Calculated properties

r²SCAN+SOC gives a neutral Ca-on-Pd antisite defect (5-fold site) in Ca2Pd3AgSb4 (calcium palladium silver antimonide) (P-4m2, No. 115) (30-atom cell, chemical potentials of the pure elements) (remark: doubtful: it includes the strain energy of another functional's geometry) an energy of formation of 1.16 eV.
GAM predicts that Ga substituting for In in MgZr2In (P4/mmm) (1 in 8) has a D(E) averaged from about 0.4 eV below to about 0.4 eV above EF of 0.886 states/eV per atom.
HISS gives a neutral N monovacancy in SrRh2B2N (I4/mmm, No. 139) (30-atom supercell) a D(E) averaged from about 0.4 eV below to about 0.4 eV above EF of 0.152 states/eV per atom.
r²SCAN+rVV10 gives Ta substituting for Ca (8-fold site) in Ca3Ir2Si4 (C2/m) (1 in 9) a ΔE_sub of 2.12 eV.
PBEsol+DMFT predicts that P substituting for N in Ni3InN (Pm-3m) (25% P) has a largest local d moment surviving at long times in the paramagnet of 0.079 μ_B and a maximum instantaneous local moment of a d shell of 1.028 μ_B.
DFT (PBEsol) gives the MgCdSSe (110) surface (P4/mmm, No. 123) (d_slab = 10.9 Å) (remark: doubtful: the gap is so narrow that the bands may be crossed or inverted) a calculated E_gap of 0.06 eV.
SevenNet-l3i5 (machine-learned potential) gives Cs6Ag3AuI2 (cesium silver gold iodide) (C2, No. 5) an E_f of -0.55 eV atom⁻¹.
r2SCAN meta-GGA gives a (11-20)-oriented surface of V-Pd-Au compound VPd2Au (R3m, No. 160) (d_slab = 8.3 Å) an average distance from each atom to its closest neighbor of 2.542 Å, a film thickness (nucleus to nucleus) of 6.997 Å and a shortest interatomic distance of 2.278 Å.
r²SCAN+SOC predicts that Ge substituting for Bi in Cu4BiP10 (copper bismuth phosphide) (R3m, No. 160) (1/4 substitution) (remark: doubtful: it includes the strain energy of another functional's geometry) has a ΔE_sub of -0.21 eV.
r2SCAN meta-GGA predicts that a (10-10)-oriented surface of La-Ru-Co compound La2RuCo3 (P6_3/mmc, No. 194) (d_slab = 8.9 Å) (remark: doubtful) has a surface energy σ of 0.46 J m-2.
HISS+SOC predicts that MoReS3Te (Pm, No. 6) has a D(E) averaged from about 0.4 eV below to about 0.4 eV above EF of 0.402 states/eV per atom.
HSE06 hybrid DFT gives a neutral Te monovacancy (site 1 of 3) in Pb5CdSe3Te3 (P3m1, No. 156) (36-atom supercell) a calculated max. energy gap near EF of 0.463 eV and a calculated energy separation between the highest filled and lowest empty states of 0.463 eV.
rVV10 gives neutral interstitial Ga in ordered GaTe0.25Se0.75 (P2_1/m, No. 11) (32-atom cell, chemical potentials of the pure elements) an energy of formation of 1.05 eV.
SevenNet-0 (machine-learned potential) gives the La-Al-Tl-Sn compound La3AlTl3Sn2 (Cm, No. 8) an atomic volume of 30.0 Å³ per atom.
DFT (PBEsol) gives Yb6O6SeS2 (P-31m, No. 162) a low-frequency dielectric constant of 13.4.
HSE06 hybrid DFT gives Pt substituting for Cu in AgCu2PS4 (Pmn2_1, No. 31) (1/8 substitution) a calculated energy separation between the highest filled and lowest empty states of 1.095 eV, a total magnetization of the cell of 1 μ_B and a maximum atom-resolved spin moment of 0.430 μ_B.
r2SCAN meta-GGA gives a neutral Ru vacancy in RuO2 (P42/mnm) (24-atom cell, O-rich) (remark: doubtful: it includes the strain energy of another functional's geometry) an energy of formation of 0.14 eV.
r2SCAN meta-GGA gives In3PAsSb (Pm, No. 6) a unit-cell edge length a of 7.599 Å, a cell length b of 4.372 Å and a lattice parameter c of 10.71 Å.
r²SCAN+D3(BJ) predicts that NiTe (R3m) has a D(E) averaged from about 0.2 eV below to about 0.2 eV above EF of 0.644 states/eV per atom and an average vF of 5.083 10⁵ m/s.
HISS gives a neutral Se monovacancy (3-fold site) in BaCu4Se3 (barium copper selenide) (Cmcm, No. 63) (32-atom supercell) a calculated max. energy gap near EF of 1.379 eV and a calculated energy separation between the highest filled and lowest empty states of 1.379 eV.
PET-OMat-S (machine-learned potential) predicts that W2Mo2RuRhCo10 (Imm2, No. 44) has a G_VRH of 127.1 GPa, an isotropic Young's modulus in the Voigt–Reuss–Hill (VRH) scheme of 325.2 GPa, an ω_max(Γ) of the simulation cell of 290.8 cm^-1, an alloy formation enthalpy from the Amm2 parent compounds WMoRhCo5 and WMoRuCo5 of -0.075 meV/atom, a Voigt-Reuss-Hill Poisson ratio ν_VRH of 0.279 and a longitudinal acoustic velocity (polycrystalline average) of 5.962 km/s.
MACE-MPA-0 (machine-learned potential) gives the Y-Pt-Cu compound YPt2Cu2 (I4/mmm, No. 139) a G_VRH of 30.67 GPa, an isotropic Young's modulus in the Voigt–Reuss–Hill (VRH) scheme of 84.99 GPa, a C11 of 143.6 GPa, a C12 of 97.95 GPa, a C13 of 115.2 GPa and a C33 of 201.3 GPa.
r²SCAN+D3(BJ)-ATM predicts that a neutral S monovacancy (site 3 of 4) in Cd6ZnS7 (cadmium zinc sulfide) (I-4m2, No. 119) (28-atom cell, chemical potentials of the pure elements) has an energy of formation of 3.01 eV.
HSE06 hybrid DFT predicts that USiS (P4/nmm, No. 129) has a calculated E_gap of 0.00 eV.